PBEsol run on Σ11 (110) twist grain boundary in bcc Ta (remark: not checked against measurements; the work of separation may be too high) finished: W_sep = 4.51 J m⁻²
HSE06 run on bixbyite In2O3 (Ia-3), vacancy of In, on the In site with 6 O neighbours at a mean 2.19 Å, net spin 3 μB at charge +2 and 2 μB at charge +1 (remark: the same atoms are lower as another defect; the spin is unsure; the host also self-traps holes; such barriers missed their lab check, and real ones can be far lower) finished: classical thermal barrier for hole capture from the 1D configuration-coordinate model, starting charge state +1 = 0.04 eV, Marcus barrier for valence-band hole capture by the +1 charge state = 0.04 eV
ωB97M-V/SMD//B3LYP-D4 run on breaking of the Si-O bond of Si(OH)F2-OH by acid hydrolysis with H3O⁺ as the aqueous etchant, 3 further explicit waters, etchant at 1 mol/L, associative path (remark: this method missed its lab check; probably too high, as the hydronium must stay beside the bond) finished: electronic energy of INT3 (adduct) relative to the separated reactants = -22.0 kJ mol⁻¹, electronic energy of TS4 (Si–O bond cleavage) relative to the separated reactants = -13.3 kJ mol⁻¹, ΔE_el(separated reactants → product complex) = -37.6 kJ mol⁻¹
ωB97M-V//ωB97X-D3(BJ) run on Si(NH3) + F⁻ channel of DEA to gaseous SiF(NH3) (remark: not checked against measurements) finished: thermochemical onset at 0 K = 2.64 eV
r2SCAN run on aluminum oxide (Al2O3) (R-3c, #167), corundum-type structure, in tension along [10-11], other stresses relaxed finished: transverse strain perpendicular to the loading direction and to [-12-10] at 13.9% tensile strain = -4.5 %, transverse strain perpendicular to the loading direction and to [-12-10] at 15% tensile strain = -4.8 %, transverse strain perpendicular to the loading direction and to [-12-10] at 16.2% tensile strain = -5.2 %, transverse strain perpendicular to the loading direction and to [-12-10] at 17.5% tensile strain = -5.6 %
ωB97M-V//ωB97X-D3(BJ) run on gas-phase dissociation CuCl(NMe3)⁺ → CuCl⁺ + NMe3 (remark: not checked against measurements; the double hybrid and the other functionals disagree) finished: dissociation energy at 0 K = 3.34 eV
r2SCAN run on rhodium silicide (RhSi) (P213, #198), complex of one Rh atom on an Si site and one Si vacancy (remark: not checked against measurements) finished: ΔV_m = 0.4 Å3, Vineyard prefactor = 13 THz, modulus of the transition state's imaginary vibrational frequency = 2.7 THz
r2SCAN run on interstitial O at the Σ3 (111)[1-10] symmetric tilt grain boundary in CsCl-type RuAl, 3.24 solute atoms per nm² finished: smallest distance between an oxygen atom and any aluminum atom = 1.88 Å, smallest distance between an oxygen atom and any ruthenium atom = 2.28 Å, Bader partial charge on the O solute = -1.56 e, expansion normal to the boundary relative to the clean boundary = 0.04 Å
DD-PBE0 on HSE06 geometries run on diamond cubic Si (Fd-3m), interstitial H next to interstitial O, charge 0, spin 1/2, about Cs symmetry, nucleus: Si with 4 Si at 2.34 to 2.36 Å, 5.67 Å from the atom with the most spin (remark: this charge is never the stable one; probably depends on the cell's size) finished: net spin within the atom's Voronoi cell = 0.006 electrons
HSE06 run on wurtzite GaN (P63mc, #186), chlorine interstitial defect (Cl_{i}) (remark: a lower state may be missing; this method missed its lab check) finished: highest stable defect charge state = 1 e, lowest charge state that is stable = -1 e
r2SCAN run on amorphous InGaZnO4 (cooled at 270 K/ps), Ga atom (bonded to 4 O; 3.32 Å from the defect) at an O vacancy (charge +2; the missing O was bonded to 1 In, 1 Ga and 2 Zn; nearest metals Ga at 2.2 Å, In at 2.4 Å, Zn at 2.7 Å, Zn at 2.9 Å and Ga at 3.3 Å) (remark: not checked against measurements; a learned potential made the glass; without the cell's charged background, about 0.2 eV higher per unit of positive charge; with the core hole its sign may differ) finished: Ga 1s XPS binding energy shift (initial-state approximation) referenced to the mean of all Ga sites in the defect-free film = 0.33 eV, Ga 1s binding energy shift without final-state effects, relative to the same atom in the absence of the defect = 0.25 eV
DD-PBE0 run on interstitial O2 molecule in a-InZnO with In:Zn = 1:1, at a site beside a void where it rests at charge -1 as a superoxide ion, with O bonded to Zn at 1.99 Å, Zn at 2.09 Å, and O bonded to Zn at 2.32 Å, In at 2.41 Å, Fermi level at the conduction band minimum, against O2 gas (remark: a learned potential made the glass; not checked against measurements, and a related check on crystals missed; without dispersion; one site in one model) finished: E_form, charge state -1 = 1.05 eV
r²SCAN+rVV10 run on superlattice of alternating rutile TiO2 and SnO2 layers in the (001) orientation, 2 and 2 cation planes in turn, stress-free, space group P-421m (remark: not checked against measurements) finished: avg. bond distance for Ti = 1.964 Å, minimum Ti bond distance d_min = 1.935 Å, effective coordination number of Ti = 6, maximum atomic displacement of Ti relative to its ideal position = 0.05 Å, avg. bond distance for Sn = 2.056 Å, minimum Sn bond distance d_min = 2.035 Å
harmonic transition-state theory on r²SCAN+rVV10//rev-vdW-DF2 run on CH2CHCO* + O* → CH2CCO* + OH* on Rh(111) (remark: the same calculation in rev-vdW-DF2 missed its lab check on barriers; the slab's lower magnetic state isn't used) finished: common logarithm of the rate constant of the forward reaction in s⁻¹ per site, at 200 °C and unit coverages = -3.4, common logarithm of the rate constant of the forward reaction in s⁻¹ per site, at 300 °C and unit coverages = -0.2, common logarithm of the rate constant of the forward reaction in s⁻¹ per site, at 400 °C and unit coverages = 2.0, log10 of the reverse rate coefficient in s⁻¹ per surface site at 300 °C, for unit coverages of the reacting species = 2.9
r²SCAN ΔSCF on r²SCAN+rVV10 geometries run on dehydrated a-SiO2 surface carrying free OH groups (1.4 per nm²) alongside strained, exposed Si atoms, N atom (bonded to 2 C and Hf; accepting an H bond from O) of intact adsorbed Hf(NEtMe)4, coverage 0.69 per nm² (remark: not checked against measurements; one small patch, and a learned potential made the glass; the surface is metastable, as it has a lower form; at best metastable, as a reacted form is lower) finished: N 1s CLS (reference: N bound to 2 C and 1 Hf in gas-phase TEMAHf) = 0.72 eV, initial-state N 1s CLS (ref. N bound to 2 C and Hf in TEMAH gas) = 1.48 eV, final-state term ΔE_final of the N 1s binding-energy shift from N with 2 C and one Hf as nearest neighbours in Hf(NEtMe)4 vapour = -0.76 eV
r²SCAN+rVV10 run on free-standing ZrO2 slab (parent phase: tetragonal P42/nmc, orientation: (112), cation layers: 8), indexed on a 3.6 × 3.6 × 5.2 Å cell, with 1 H2O taken up on each face per 37 Å² cell (remark: not checked against measurements; it may have no barrier to the lower form; only metastable) finished: energy with respect to the bulk monoclinic (P21/c) phase and isolated H2O at 0 K = 322.9 meV per cation, relative energy (vs. this slab's lowest-energy structure found) = 9 meV per cation